compound	space group	system	method	result
CaK2Si4O10	P-1	-	DFT (r2SCAN)	splitting of the top two valence bands 0.01 eV
FeSrF5	Immm	Fe-57 Mossbauer data	DFT (r2SCAN)	iron isomer shift referenced to α-Fe foil 0.56 mm/s; quadrupolar splitting for Fe -1.07 mm/s; EFG Vzz (Fe) -6.00 ×10²¹ V/m²; iron electric field gradient (EFG) asymmetry parameter 0.69; Fe spin moment (atomic sphere) 3.98 Bohr magnetons
Ag2Mg5Ba	Immm	-	DFT (r2SCAN)	plasma frequency ωp 5.03 eV; RMS Fermi velocity 6.31 ×10⁵ m/s; ρ0λ product 13.7 ×10⁻¹⁶ Ω m²; minimum plasma energy ħω_p 4.51 eV; maximum plasma energy ħω_p 5.72 eV; resistivity scaling figure of merit ρλ for the best axis 10.4 ×10⁻¹⁶ Ω m²
Ga2Hg2IBr	Pmc2_1	-	r²SCAN+rVV10	barycentre of the filled part of the I 5p band referenced to the valence band edge Ev -3.44 eV; per-atom electron population of the occupied Br(4p) states 5.3; barycentre of the filled part of the Br 4p band referenced to the valence band edge Ev -3.60 eV